At the r2SCAN+rVV10//rev-vdW-DF2 level, the reaction Ir(EtCp)(cod)* + O* → Ir(EtCp)* + cyclo[CH(O)CH2CH2CHCHCH2CH2CH]* on Ir(211) precovered with 7.7 O per nm² (1.82 nm² cell, cod: 1,5-cyclooctadiene) (remark: the same calculation in rev-vdW-DF2 missed its lab check on clean surfaces' barriers; the path may rise further; only an estimate, as no saddle converged; further bonds break past the saddle) shows an activation barrier from the separately adsorbed reactants of 3.18 eV. According to rev-vdW-DF2, the reaction Rh(CH₂CHCH₂)₃* + H* → Rh(CH₂CHCH₂)₂* + CH₃CHCH₂* on Rh(211) precovered with 11.2 H per nm² (1.78 nm² cell) (remark: this method missed its lab check on clean surfaces' barriers; a lower path, on which other bonds change too, may exist; the barrier may be too low, as DFT didn't follow the whole path) has an activation barrier from the separately adsorbed reactants of 0.58 eV.